Simulation summary

the gas-phase reaction Rh(C2H4)2Cp → Rh(C2H4)Cp + C2H4 / ωB97M-V//PBE0-D3(BJ) in PySCF (remark: not checked against measurements) / reaction enthalpy at 298 K 158.1 kJ/mol
C-type Y2O3, vacant O site (Vac_O), total magnetic moment 0 μB for q = +2 and 1 μB for q = +1 / r²SCAN (remark: the host also self-traps holes; such values missed their lab check) / emission width at 0 K (hole capture at charge +1) 0.47 eV
CuAl2 (I4/mcm), interstitial S atom (S_i), lowest-energy site, S coordinated by 4 Al, S from H2S with H2 released / r²SCAN (remark: not checked against measurements) / solution energy (without zero-point energy) 0.61 eV / solution energy (with zero-point energy) 0.53 eV
gas-phase dissociative electron attachment e⁻ + dmbd → CH3C(CH2)CCH2⁻ + CH3, parent molecule: 2,3-dimethyl-1,3-butadiene / ωB97M-V//ωB97X-D3(BJ) (remark: not checked against measurements) / thermochemical threshold energy at 0 K 3.06 eV
Hf0.5Zr0.5O2:Gd (Pca2₁, 6.25% cation-site substitution, 1.56% of O sites vacant for charge balance), Hf15Zr15Gd2O63 SQS (one configuration), (001) film strained biaxially by -2%, collective polarization reversal, anions crossing the cation planes, Pbcm-mediated / DFT-LDA (remark: not checked against measurements) / energy of the reversed state relative to the start, with the dopants left in place 2.5 meV per formula unit / spontaneous polarization (half the charge switched along c) 66.5 μC/cm²
bilayer PtSe2 stacked AbC AcB with one layer rotated in plane by 180°, strain: -2% biaxial, stacking order: bottom → top, anions: uppercase / rev-vdW-DF2 (remark: not checked against measurements; sensitive to the choice of valence shells) / interlayer spacing between the facing atomic planes 2.884 Å
Ni2Si(100) surface (Pnma), outer planes as cut: Ni/Ni/Ni/Si at depths of 0.0/0.4/1.1/1.3 Å, axes: 5.0 × 3.7 × 7.0 Å / RPBE//rev-vdW-DF2 (remark: not checked against measurements) / work function 4.40 eV [experiment: Ni2Si (Pnma): work function 4.94 eV]
Si(111) covered by 1 ML H (one per top Si atom), etch step (*Si)SiH3 → *SiH + SiH2(g) (SiH2 leaving), 1.15 nm² supercell / ωB97M-V//r²SCAN+rVV10 (remark: r2SCAN+rVV10 missed its lab check on barriers; a structure isn't fully relaxed; no saddle was found) / activation barrier 2.71 eV